Computed values

Experiment gives unstrained Mo6CaS8 (Chevrel phase, R-3) a band gap of 0 eV (a metal, no gap).
Q: What does GFN1-xTB (tight binding) give for Mo6CaS8 (R-3) (+0.8% uniaxial strain along [0001])?
A: The calculated VBM–CBM gap is 0.0 eV.

Task: estimate the HSE03 result for YScAl2N4 (Pmm2) ((001) plane strained biaxially by -3%, remaining dimensions unchanged).
Answer: calculated VBM–CBM gap 1.5 eV

Q: What does hybrid DFT (HSE06) give for W2MoSi6 (C222)?
A: The calculated VBM–CBM gap is 0.4 eV.

Task: estimate the DFT (PBEsol) result for Ga3AlB2N6 (Cm) (at 5 GPa).
Answer: calculated VBM–CBM gap 2.8 eV